Computed values

compound; system; functional; remark; work function [eV]
Ni5Rh4; (100) surface slab, ~8 Å thick ({110} of the parent cubic lattice); HSE06; doubtful; 4.20